Computed values

[r2SCAN+rVV10] amorphous phase of InGaZnO4, reaction Ga-O + H2O → Ga-OH + H-O of one molecule with one Ga-O bond, at one 1.84 Å bond picked for a low transition state and for a low product, with the attacked Ga bonded to 4 O, and the leaving O to 2 Ga and 1 Zn at angles of 111° and 123° to the bond, before the molecule comes (remark: a learned potential made the glass): Bader charge of the attacked Ga = 1.89 e, Bader charge of the leaving O = -1.30 e